Formula & Case & Method & Remark & Core-level Zn 2p binding-energy shift (relative to its element's mean in the defect-free film, lowest of 17 sites where that is Zn) [eV] & Core-level Zn 2p binding-energy shift (relative to its element's mean in the defect-free film, highest of 17 sites where that is Zn) [eV] & Core-level Zn 2p binding-energy shift (relative to its element's mean in the defect-free film, mean over the 12 sites where it's bonded to 3 O and 1 H) [eV] & Core-level Zn 2p binding-energy shift (relative to its element's mean in the defect-free film, mean over the 4 sites where it's bonded to 4 O and 1 H) [eV] \\
\hline
glassy InGaZnO$_4$ & nearest metal to an H on metal at an O vacancy holding one H (charge +1) & HSE06 ΔSCF on r²SCAN geometries & not checked against measurements; a learned potential made the glass; without the cell's charged background, about 0.2 eV higher per unit of positive charge; some sites aren't minima in HSE06; some sites include a lasting rearrangement of the glass & -0.24 & 1.17 & 0.37 & 0.12 \\